First-principles data

Formula, Symmetry, Theory, Remark, net spin moment [Bohr magnetons per atom]
Sc2LiO3, "Cmmm, #65", r²SCAN+rVV10, -, 0.00
Mg16Co15PtGe16, I-42m, r²SCAN, -, 0.00
In2Cd9Ba3, "Immm, #71", r²SCAN, -, 0.00
rock-salt HfN, Fm-3m, LDA, -, 0.00
InHgPSe, "Pmn21, #31", r²SCAN, -, 0.00
hexagonal K3Bi, P63/mmc, optB86b-vdW, -, 0.00
Hf2YB6, "P6/mmm, #191", PBEsol, -, 0.00
Cd2IrCe, "Cmcm, #63", r²SCAN, the magnetic order is undecided, 0.00
Sc4AsS3, "I4/mmm, #139", r²SCAN, -, 0.00
ZnAu3, "Pm-3m, #221", r²SCAN, -, 0.00
Ga2InAs3, "Cc, #9", r²SCAN, -, 0.00
Ir5Sc3Si2, "P4/mbm, #127", r²SCAN+rVV10, -, 0.00
Mo8Cu15NaO32, "C2, #5", r²SCANh, -, 0.00
RhCaGe3, "I4mm, #107", r²SCAN, -, 0.00
MAX-phase SnHf2N, -, r²SCAN, -, 0.00
HfTaTc2, Fm-3m, r²SCAN, -, 0.00
VSbO4, "I41md, #109", r²SCAN, -, 0.33
PbHf2, "P63/mmc, #194", r²SCAN, -, 0.00
Pt4Sr2P3, "I-4m2, #119", r²SCAN, -, 0.00
LaAsSe, "Pnma, #62", r²SCAN, -, 0.00
AlY4Se2, "Cmcm, #63", r²SCAN, -, 0.00
V2IrC, P63/mmc, r²SCAN, -, 0.00
Ga16Co47Ta, "Fmm2, #42", r²SCAN, -, 1.22
HoICl2, C2/m, r²SCAN+D4, 4f moments left out, 0.00